formula, theory, valence-band offset (SrTiO3 minus Pb2ZrTiO6) [eV]
cubic SrTiO3(110) grown on tetragonal Pb2ZrTiO6(110) [perovskite (100)], r2SCAN+rVV10 with HSE06 band edges, -1.72